We ran DFT-r2SCAN on the Au-F pair (Au(Si)–Fᵢ) in elemental silicon (Si) (charge 0, C1 symmetry, atom: the defect's F, with 1 Si as neighbours) (remark: the ground state's spin is unsure; further local modes may be missing) and found that its Einstein frequency along the stiffest axis (all other atoms fixed) is 675 cm^-1, its middle principal Einstein frequency of the atom with the rest of the lattice held fixed is 116 cm^-1 and its Einstein wavenumber along the softest principal axis (all other atoms fixed) is 99 cm^-1. When the C-Si pair (C(Si)–Si(C)) in 4H-carborundum (4H polytype, charge 0, Cs symmetry, atom: the defect's Si, with 1 C and 3 Si as neighbours) is calculated with DFT-r2SCAN, the Einstein frequency along the stiffest axis (all other atoms fixed) is 542 cm^-1, the middle principal Einstein frequency of the atom with the rest of the lattice held fixed is 492 cm^-1 and the Einstein wavenumber along the softest principal axis (all other atoms fixed) is 491 cm^-1. When substitutional P on the N site in β-trisilicon tetranitride (charge 0, C1 but nearly Cs symmetry, atom: the defect's P, with 3 Si as neighbours) is calculated with HSE06 at r²SCAN's lattice, the Einstein frequency along the stiffest axis (all other atoms fixed) is 570 cm^-1. When the C-Ge pair (C(O)–Ge(Si)) in low quartz (silicon dioxide) (charge -1, C1 symmetry, atom: the defect's C, with 1 Si and 1 Ge as neighbours) is calculated with DFT-r2SCAN, the Einstein frequency along the stiffest axis (all other atoms fixed) is 960 cm^-1, the middle principal Einstein frequency of the atom with the rest of the lattice held fixed is 525 cm^-1 and the Einstein wavenumber along the softest principal axis (all other atoms fixed) is 288 cm^-1.